First-principles data

V_Si near the interface of SiO₂ on the polar faces of 4H-SiC, model 4, 1.3 Å into the 4H-SiC from interface 2, the C face, (000-1), of 4H-SiC against SiO2, at a site bonded to 4 C | DFT-HSE06 (remark: one site in one model; the defect moves or rebonds away from this site) | net spin moment (charge state +2) 0.00 μB | shortest distance across the vacancy, C-C (charge state +2) 1.51 Å